Simulation summary

Calculations on one impact of a neutral 25 eV Ar atom on silicon (111) terminated atop every surface silicon atom by hydrogen, with 7.8 hydrogen per nm² exchanged for fluorine (incident along the surface normal, on a trajectory passing 1.72 Å from the F atom 1.6 Å above the top and 1.72 Å from the Si atom at the top, substrate at 0 K, at the moment of maximum force on the projectile) with DFT-r2SCAN (remark: not checked against measurements; one trajectory, not a mean) yield a potential energy (relative to the slab at rest and the projectile far away) of 14.05 eV.
With r²SCAN+rVV10 on r²SCAN geometries, we obtain for one impact of a neutral 50 eV Ar atom on Si3N4 (amorphous, with F and NH, rearranged) (incident at 75° from the normal, on a line that passes 1.95 Å from F 0.4 Å below the top and 1.99 Å from H 0.7 Å above the top, slab at 0 K, at the moment of the greatest force on the projectile) (remark: not checked against measurements; one trajectory, not a mean; a learned potential made the glass) a potential energy (relative to the slab at rest and the projectile far away) of 7.07 eV.